DFT-LDA gives ordered Sb2S1.5Te1.5 [C2/m, #12] (ε_biax = +2% in the (001) plane, all other strains zero) a strain energy of 6.020 meV atom⁻¹ and a mean biaxial stress (tension positive) of 1.588 GPa. MACE-MPA-0 (machine-learned potential) predicts that Fe6Ge3LiSi [R3m, #160] (uniaxially strained by -3.6% along [0001], zero transverse strain) has a strain energy of 11.63 meV atom⁻¹ and a stress along the uniaxial loading direction (positive for tension) of -8.786 GPa. DFT (PBE) predicts that ordered InP0.2As0.8 [I-4, #82] ([100] axis strained uniaxially by -2%) has a strain energy of 1.830 meV atom⁻¹ and a stress along the uniaxial loading direction (positive for tension) of -1.003 GPa. DFT (PBE) gives a two-dimensional crystal of IPW (ε_biax = +1.5% in plane) a strain energy of 4.270 meV atom⁻¹ and an average in-plane stress σ_2D (+ tensile, − compressive) of 1.322 N/m. MACE-MPA-0 (machine-learned potential) gives AlN3ScY [C2/m, #12] ([001] axis strained uniaxially by +1.2%) a strain energy of 0.910 meV atom⁻¹ and a stress along the uniaxial loading direction (positive for tension) of 2.020 GPa. PET-MAD-S 1.6 (machine-learned potential) predicts that Al3AsP2 [P3m1, #156] ([1-100], [11-20] shear strain component = +6.75%) has a strain energy of 14.39 meV atom⁻¹ and a shear stress τ of 3.312 GPa. PET-MAD-S 1.6+D3(BJ) (machine-learned potential) gives CaHfO6PbTi [I-4, #82] (+1% equibiaxial strain in (110)) a strain energy of 2.332 meV atom⁻¹ and a mean biaxial stress (tension positive) of 2.803 GPa. PET-OMat-S (machine-learned potential) gives AlB2-type B2Y (+2.4% equibiaxial strain in (0001)) a strain energy of 13.87 meV atom⁻¹ and a mean biaxial stress (tension positive) of 7.699 GPa.